First-principles data

| Formula | Case | Theory | Remark | Result |
|---|---|---|---|---|
| bare TiN(100) surface | ordered monolayer of the alkyne C12H5F17 (R-C≡CH → RCC* + ½ H2, R = 1H,1H,2H,2H-perfluorodecyl), surface density 3.2 molecules per nm², 2 in each cell | rev-vdW-DF2 | this kind of calculation missed its lab check; such tilts were far too large | average chain tilt angle with respect to the surface normal 37 deg |
| amorphous InGaZnO$_4$ with a surface OH density of 6.9 nm⁻² | band of the antisymmetric deformation of CH3 bonded to Al (2 modes per cell) at the reacting site before the step O-AlMe(OiPr)* + H2O → O-Al(OH)(OiPr)* + CH4 (earlier: AlMe2(OiPr) monomer binds at O-H and loses Me as CH4), 1.2 nm² surface cell | r²SCAN+rVV10 | such values missed their lab check in r2SCAN+rVV10; one small patch, and a learned potential made the glass | ν̃_harm of the band's lowest-wavenumber component 1441 cm⁻¹; harmonic vibrational frequency of the band's highest mode 1447 cm⁻¹ |